Calculated properties

rev-vdW-DF2 gives the reaction Ta(Cp)* → Ta* + (Cp)* on Al-terminated Al3Ta(110) (remark: this method puts whole depositions too far uphill) a reaction energy (each species adsorbed separately) of 2.09 eV.
rev-vdW-DF2//r2SCAN+rVV10 predicts that the reaction [C2H6N]* + Ru(PhEt)(Et-chd) → [C2H6N]Ru(PhEt)* + Et-chd (Ru(PhEt)(Et-chd) = (1-ethyl-1,4-cyclohexadiene)(ethylbenzene)ruthenium) at a full inhibitor layer of bis(dimethylamino)dimethylsilane (bound by SiMe2(NMe2)2 → SiC4H12N* + C2H6N*; 1.1 per nm²), less one molecule per cell, on TiN (100), bare (1.78 nm² periodic slab model) (remark: not checked against measurements) has a reaction energy (from the separated reactants to the separated products) of -0.02 eV.